{"formula": "reaction Si(CH3)(N(C(CH3)(NCH3))(CH3))* → SiN(C(CH3)(NCH3))(CH3)* + CH3* on Co(0001)", "xc": "harmonic transition-state theory on rev-vdW-DF2", "remark": "this method missed its lab check on barriers", "200 °C forward rate constant, log10(k/s⁻¹)": 0.2, "300 °C forward rate constant, log10(k/s⁻¹)": 2.4, "400 °C forward rate constant, log10(k/s⁻¹)": 4.0, "log10(k_rev/s⁻¹) at 300 °C, per site at unit coverages": 5.4}
{"formula": "AlClF(a) → AlCl(a) + F(a) on RhAl(110)-Al/Rh", "xc": "harmonic transition-state theory on r2SCAN+rVV10//rev-vdW-DF2", "remark": "the same calculation in rev-vdW-DF2 missed its lab check on barriers", "200 °C forward rate constant, log10(k/s⁻¹)": 2.9, "300 °C forward rate constant, log10(k/s⁻¹)": 4.7, "400 °C forward rate constant, log10(k/s⁻¹)": 5.9, "log10(k_rev/s⁻¹) at 300 °C, per site at unit coverages": 9.8}
{"formula": "CH3CH(a) → CH3(a) + CH(a) on the tungsten (110) surface", "xc": "harmonic transition-state theory on rev-vdW-DF2", "remark": "this method missed its lab check on barriers", "200 °C forward rate constant, log10(k/s⁻¹)": 4.4, "300 °C forward rate constant, log10(k/s⁻¹)": 6.0, "400 °C forward rate constant, log10(k/s⁻¹)": 7.2, "log10(k_rev/s⁻¹) at 300 °C, per site at unit coverages": -3.7}
{"formula": "CCHCHCHCCHC(ads) → CHCCHCHCHC(ads) + C(ads) on Rh(211)", "xc": "harmonic transition-state theory on rev-vdW-DF2", "remark": "this method missed its lab check on barriers", "200 °C forward rate constant, log10(k/s⁻¹)": 0.2, "300 °C forward rate constant, log10(k/s⁻¹)": 2.5, "400 °C forward rate constant, log10(k/s⁻¹)": 4.1, "log10(k_rev/s⁻¹) at 300 °C, per site at unit coverages": -2.2}